Calculated properties

[GGA-PBEsol] ordered PtNiGe0.5Si1.5 (Pm): minimum first-shell distance around Pt = 2.375 Å, distance from Pt to its farthest first-shell neighbor = 2.851 Å
[PBE+D3(BJ)] ordered PtS0.5Se1.5 (P21/m): minimum first-shell distance around Pt = 2.409 Å, distance from Pt to its farthest first-shell neighbor = 2.531 Å
[r²SCAN] ordered PtSi0.25Ge0.75 (Pm): minimum first-shell distance around Pt = 2.395 Å, distance from Pt to its farthest first-shell neighbor = 3.064 Å
[GGA-PBEsol] PtCrO2 (C2/m): minimum first-shell distance around Pt = 2.004 Å, distance from Pt to its farthest first-shell neighbor = 2.004 Å
[rev-vdW-DF2] HfPtS4 (P2/m): minimum first-shell distance around Pt = 2.427 Å, distance from Pt to its farthest first-shell neighbor = 2.449 Å
[r²SCAN] Pt2Pd2GeSi3 (Pm): minimum first-shell distance around Pt = 2.418 Å, distance from Pt to its farthest first-shell neighbor = 2.986 Å
[GGA-PBE] Pt3IrSi4 (Pm): minimum first-shell distance around Pt = 2.414 Å, distance from Pt to its farthest first-shell neighbor = 2.965 Å
[GGA-PBEsol] PtNi3GeSi3 (Pm): minimum first-shell distance around Pt = 2.364 Å, distance from Pt to its farthest first-shell neighbor = 2.792 Å
[GGA-PBE] CoPt3GeSi3 (Pm): minimum first-shell distance around Pt = 2.422 Å, distance from Pt to its farthest first-shell neighbor = 2.978 Å
[GGA-PBE] Ti4PtSi3 (Pm): minimum first-shell distance around Pt = 2.436 Å, distance from Pt to its farthest first-shell neighbor = 2.816 Å
[GGA-PBE] ZrTiPt2Si4 (Pm): minimum first-shell distance around Pt = 2.525 Å, distance from Pt to its farthest first-shell neighbor = 2.748 Å